Simulation summary

CaNi2Si [P63/mmc]
functional: r2SCAN
formation energy per atom: -0.55 eV/atom

MoTeSe [P63mc]
functional: a calculation of effective masses (r2SCAN on HSE06+D3's structure, without spin-orbit coupling)
mean hole effective mass mh*: 1.02 m0
electron DOS mass: 1.59 m0
electron effective mass in the lightest direction: 0.44 m0
m*e along the heaviest axis: 0.50 m0
energy separation to the next conduction band at the CBM: 0.85 eV
hole density-of-states effective mass: 1.14 m0

CdIBr [Pmmn]
functional: r2SCAN, of the electrons alone, at long wavelengths
birefringence: 0.169
refractive index: 2.079

RbNaZnTe2 [Cmc21]
functional: r2SCAN+rVV10
formation energy per atom: -0.89 eV/atom

NbOBr2 [C2]
functional: r2SCAN+rVV10
ρ: 4.89 g/cm³
E_compound − E_competing phases: -40 meV/atom
cohesive energy (E_coh): 4.92 eV/atom

BaFe2N2 [Ibam]
functional: PBEsol
maximum magnetic moment on an individual atom: 0.58 Bohr magnetons
net magnetization: 0.00 T
unsigned degree of spin polarisation at EF: 0.0 %
energy advantage of parallel spin alignment over the best alternative arrangement: -13 meV per magnetic atom

Ge5Te4S [R3m]
functional: r2SCAN+D4
minimum VB1–VB2 splitting over states near the VBM: 0.14 eV
smallest principal effective mass of holes: 0.40 m0
largest principal effective mass of holes: 2.80 m0
splitting between the top two valence bands at the VBM: 0.34 eV
electron Fermi surface complexity factor: 9.5

ZnSnN2 [Pmc21]
functional: r2SCAN
average electron effective mass: 0.08 m0

AcBiO2Se [Cm], treated as non-magnetic
functional: r2SCAN
volume per atom: 21.2 Å³/atom

LiAl2TaN4 [I-4]
functional: r2SCAN
magnetization M: 0.00 μB/atom

ScNbB4 [P6/mmm], wavelength: 633, thickness: 10
functional: r2SCAN, for the best-conducting or the mean polarisation
remark: above a zero of ε1 at 0.77 eV that is too damped to count
energy ħω_pl of the lowest plasma resonance (highest-conductivity or mean polarisation): 21.91 eV

ZrSiTe [P4/nmm]
functional: r2SCAN+rVV10
formation energy per atom: -0.92 eV/atom

BaMgScF7 [Amm2]
functional: r2SCAN
magnetization M: 0.00 μB/atom

KNa3Cl4 [Pm-3m]
functional: r2SCAN+rVV10
volume per atom: 24.3 Å³/atom

KC4N3 [Pmmn]
functional: r2SCAN
high-frequency dielectric constant ε∞: 2.32
lowest optical phonon frequency at Γ: -21 cm-1
maximum zone-center phonon frequency with LO-TO splitting: 2285 cm-1

CaNbO3 [Pnma]
functional: PBEsol with the coupling to phonons
electronic specific heat coefficient γ: 4.93 mJ/(mol K²)